compound; case; theory; remark; result
H2 adsorbed on Rh(211) precovered with 2.2 hfac per nm²; 1.78 nm² cell, hfac: hexafluoroacetylacetonate; RPBE//rev-vdW-DF2; "the same calculation in rev-vdW-DF2 missed its lab check on clean surfaces; it may split as it lands; the search may have missed a lower arrangement of the layer"; adsorption energy (negative if bound) 0.12 eV
HCOOH adsorbed on Ru(0001) precovered with 2.9 tmm per nm²; 1.02 nm² cell, tmm: trimethylenemethane; rev-vdW-DF2; this method missed its lab check on clean surfaces; "adsorption energy (negative if bound) -0.52 eV; change in adsorption energy from the clean surface (positive if weaker) 0.32 eV"
fluorine adatom on Si-terminated TaSi2(10-12) bearing 19.6 preadsorbed fluorine atoms per square nanometre; 1.53 nm² surface supercell; RPBE//rev-vdW-DF2; "the same calculation in rev-vdW-DF2 missed its lab check on clean surfaces; the surface itself rearranges; the layer rearranges into a lower form than its reference; the layer has a lower arrangement that the search missed; may include a further rebuilding of the surface"; "adsorption energy (negative if bound) -4.59 eV; change in adsorption energy from the clean surface (positive if weaker) 0.11 eV"
I2 adsorbed on Si-terminated MnP-type RhSi(011) (axes b < a < c) precovered with 8.8 Cl per nm²; 1.58 nm² cell; optB88-vdW//rev-vdW-DF2; the same calculation in rev-vdW-DF2 missed its lab check on clean surfaces; adsorption energy (negative if bound) -0.71 eV
AlH2(EtCp) adsorbed on Al-terminated NiAl(100); -; rev-vdW-DF2; "this method missed its lab check; an adsorbate's ring lies on the surface, and has nearly left its metal"; "adsorption energy (negative if bound) -3.49 eV; formation energy (against Al(s), CH4(g) and H2(g)) 4.23 eV"
hexafluoroacetylacetone (enol) adsorbed on hydroxylated bixbyite In2O3(111), with 3.4 bridging OH per nm²; coverage 0.56 × 10¹⁴ cm⁻², molecular state; HSE06-D3//r²SCAN+rVV10; "not checked against measurements; at best metastable, as a reacted form is lower in r2SCAN+rVV10"; adsorption energy (negative if bound) -1.50 eV
Cl2 on OH/H-terminated Ge(100)-(2×1), one of each per dimer, with the OH groups all on one side of the dimer row; coverage 0.78 × 10¹⁴ cm⁻², molecular state; rev-vdW-DF2//r²SCAN+rVV10; "not checked against measurements; at best metastable, as a reacted form is lower in r2SCAN+rVV10"; adsorption energy (negative if bound) -0.47 eV
MoO2(acac)2 on H-precovered Mo(321) (7.8 H per nm²); 1.67 nm² cell, acac: acetylacetonate; rev-vdW-DF2; this method missed its lab check on clean surfaces; adsorption energy (negative if bound) -6.39 eV
CO2 on hydroxylated w-ZnO(0001) with 5.6 bridge-bonded OH per nm²; coverage 0.92 × 10¹⁴ cm⁻², molecular state; RPBE-D3//r²SCAN+rVV10; "not checked against measurements; the slab has an unscreened polarization field; a bond of the surface opens"; adsorption energy (negative if bound) -1.12 eV
Ni(Me-amd)2 adsorbed on Ni/Si-terminated NiSi(111) precovered with 1.3 Me-amd per nm²; 1.54 nm² cell, Me-amd: N,N'-dimethylacetamidinate; rev-vdW-DF2; this method missed its lab check on clean surfaces; "adsorption energy (negative if bound) -4.23 eV; change in adsorption energy from the clean surface (positive if weaker) 0.65 eV"
Al(N,N'-dimethylacetamidinate)Cl2 fragment on Al/Ru-terminated RuAl(110); Me-amd: N,N'-dimethylacetamidinate; rev-vdW-DF2; this method missed its lab check; "adsorption energy (negative if bound) -2.18 eV; formation energy (against Al(s), CH4(g), NH3(g), HCl(g) and H2(g)) -1.24 eV"
SiH3CH3 adsorbed on Co/Si-terminated CoSi(100) precovered with 1.3 iPr-amd per nm²; 1.56 nm² cell, iPr-amd: N,N'-diisopropylacetamidinate; r²SCAN+rVV10//rev-vdW-DF2; "the same calculation in rev-vdW-DF2 missed its lab check on clean surfaces; it may split as it lands; the slab's lower magnetic state isn't used"; adsorption energy (negative if bound) -1.39 eV